## InAlS2 (C2/m)
r2SCAN results
unit-cell parameter a: 10.61 Å
length of lattice vector b: 5.783 Å
lattice parameter c: 6.654 Å
mass per unit volume: 3.355 g cm⁻³
mean distance to the closest neighbouring atom: 2.361 Å
cell angle beta (conventional cell): 93.05 °

## ZrReSe4, indium atom occupying a rhenium lattice site in a sheet, 1/6 substitution
r2SCAN results
unit-cell parameter a: 7.205 Å
length of lattice vector b: 12.37 Å
thickness excluding van der Waals radii: 3.688 Å
doped-site bond distance d_avg, averaged over the 7 nearest neighbours: 2.895 Å
per-atom area change ΔA/A0: 3.989 %

## Ga4Al2AsSb5 (P1)
r2SCAN results
unit-cell parameter a: 4.295 Å
length of lattice vector b: 8.585 Å
lattice parameter c: 9.598 Å

## GeS2 (I-42d)
r2SCAN results
unit-cell parameter a: 5.656 Å
lattice parameter c: 9.035 Å
measured: a = 5.48, c = 9.14 Å (II)

## HBiSe2O6 (Cmc2_1), magnesium atom occupying a bismuth lattice site, 1/4 substitution
rVV10 results
unit-cell parameter a: 5.666 Å
length of lattice vector b: 6.970 Å
lattice parameter c: 17.03 Å
doped-site bond distance d_avg, averaged over the 5 nearest neighbours: 2.067 Å
volume change per atom: -2.410 %

## GaAl6N7 (Imm2), carbon atom occupying a nitrogen lattice site (site 1 of 4), dopant: C, 14.3%
r2SCAN results
unit-cell parameter a: 3.067 Å
length of lattice vector b: 21.86 Å
lattice parameter c: 4.518 Å
doped-site bond distance d_avg, averaged over the 4 nearest neighbours: 2.007 Å
volume change per atom: 2.513 %

## Cu3SbSe4 (I-42m), bismuth atom occupying an antimony lattice site, 1/4 substitution
r2SCAN results
unit-cell parameter a: 5.674 Å
lattice parameter c: 11.35 Å
doped-site bond distance d_avg, averaged over the 4 nearest neighbours: 2.741 Å
volume change per atom: 0.846 %

## TiOsRuSi (F-43m), niobium atom occupying a titanium lattice site, dopant: Nb, 12.5%
r2SCAN results
unit-cell parameter a: 6.002 Å
doped-site bond distance d_avg, averaged over the 8 nearest neighbours: 2.616 Å
volume change per atom: 0.641 %

## Sc3RuAl3Sn2 (P-62m), hafnium atom occupying a scandium lattice site, 1/9 substitution
r2SCAN results
unit-cell parameter a: 6.966 Å
lattice parameter c: 4.178 Å
doped-site bond distance d_avg, averaged over the 11 nearest neighbours: 3.099 Å
volume change per atom: -0.353 %

## RbGeFBr2 (P2_1/m), bismuth atom occupying a germanium lattice site, 1/6 substitution
HSE06 results
unit-cell parameter a: 5.574 Å
length of lattice vector b: 8.305 Å
lattice parameter c: 8.288 Å
mean shortest interatomic distance from the doping site: 2.070 Å
volume change per atom: 1.361 %

## Mn3Fe4 (R3)
r2SCAN results
remark: doubtful: the cells may be in different spin or electronic states, so their differences needn't come from the stated change
unit-cell parameter a: 10.58 Å
lattice parameter c: 2.427 Å

## TaNbO5 (C2/m), V substituting for Nb, 1 in 4
r2SCAN results
unit-cell parameter a: 13.54 Å
length of lattice vector b: 7.626 Å
lattice parameter c: 3.835 Å
doped-site bond distance d_avg, averaged over the 6 nearest neighbours: 1.938 Å
volume change per atom: -1.972 %